Calculations on the oxygen vacancy with an added chlorine atom near the interface of monoclinic HfO2(001) deposited on amorphous SiO2 (0.7 Å from interface 1, on the monoclinic HfO2 side) with HISS (remark: one site in one model; not checked against measurements) yield an Eb(Cl) at constant q = 0 (vs. free Cl atom, Eb > 0 means bound) of 2.21 eV and a binding energy (positive if bound) relative to a free Cl atom (Fermi level at the CBM of monoclinic HfO2) of 2.53 eV.